Simulation summary

Formula & Symmetry & System & Theory & Remark & Mean distance from C to 2 N neighbours (for the defect's C) [Å] \\
\hline
β-Si3N4 & P63/m & C on Si's site next to Hf on Si's site, charge -3, C1 symmetry & HSE06 at r²SCAN's lattice & the defect has a further local mode, which wasn't calculated & 1.400 \\